clean Ir(111), surface Ir atom (bonded to H and 9 Ir; 0.1 Å above the adsorbate-free surface's top heavy atom) beside reacted HCl (split into Cl (on Ir) and H (on Ir)), coverage 0.98 × 10¹⁴ cm⁻² / r2SCAN+rVV10 (remark: other products may be lower) / length of the Ir–H bond: 1.59 angstrom / Ir-Ir bond length (min): 2.70 angstrom / longest Ir–Ir bond: 2.74 angstrom